First-principles data

compound, symmetry, functional, result
C₁₄H₁₁N₃O₂, P-1, r2SCAN+rVV10, band gap pressure coefficient -50.4 meV/GPa; computed V(dE_g/dV) 0.52 eV; computed slope of the minimum direct gap vs. ln(V/V0) 0.22 eV; bulk modulus of elasticity 10.3 GPa
PbB₂O₃F₂, P31m, r²SCAN, band gap pressure coefficient 53.3 meV/GPa; computed V(dE_g/dV) -3.44 eV; computed slope of the minimum direct gap vs. ln(V/V0) -4.34 eV; bulk modulus of elasticity 64.6 GPa
AlNiMg₁₄O₁₆, Pmmm, r2SCAN+U, band gap pressure coefficient 32.2 meV/GPa; computed V(dE_g/dV) -5.41 eV; bulk modulus of elasticity 168 GPa
In₂Zn₃F₈, C2/m, r2SCAN+rVV10, band gap pressure coefficient -188 meV/GPa; computed V(dE_g/dV) 3.44 eV; computed slope of the minimum direct gap vs. ln(V/V0) 5.14 eV; bulk modulus of elasticity 18.3 GPa
CoSn(BO3)2, R-3, r2SCAN+U, band gap pressure coefficient 21.6 meV/GPa; computed V(dE_g/dV) -3.50 eV; computed slope of the minimum direct gap vs. ln(V/V0) 0.03 eV; d(log moment)/d(log volume) -0.01; bulk modulus of elasticity 162 GPa
GeP₂S₆, R3, r2SCAN+rVV10, band gap pressure coefficient 27.9 meV/GPa; computed V(dE_g/dV) -0.66 eV; computed slope of the minimum direct gap vs. ln(V/V0) 0.02 eV; bulk modulus of elasticity 23.6 GPa
ClO₂RuF₆, P2/c, r2SCAN+rVV10, band gap pressure coefficient 39.3 meV/GPa; computed V(dE_g/dV) -0.72 eV; computed slope of the minimum direct gap vs. ln(V/V0) -0.73 eV; d(log moment)/d(log volume) 0.01; bulk modulus of elasticity 18.4 GPa
CuGa2O4, P4122, r²SCAN, band gap pressure coefficient -11.4 meV/GPa; computed V(dE_g/dV) 2.18 eV; computed slope of the minimum direct gap vs. ln(V/V0) 2.02 eV; d(log moment)/d(log volume) 0.09; bulk modulus of elasticity 192 GPa